DFT results

We ran DFT-HSE06 on Ti2CSi (space group P63/mmc, No. 194) (+0.5% (0001) biaxial strain) and found that its calculated band-gap energy is 0.00 eV. When PdCuAsO (space group P4/nmm, No. 129) is calculated with WC, the calculated band-gap energy is 0.00 eV. We ran DFT-PBEsol on AgF2H (space group P63/mmc, No. 194) ([1-100]–[0001] shear strain: +1.5%) and found that its calculated band-gap energy is 1.44 eV. We ran DFT (LDA) on CSi3 (space group P-6m2, No. 187) (under biaxial strain of +2.25% in the (0001) plane, other dimensions fixed) and found that its calculated band-gap energy is 0.00 eV.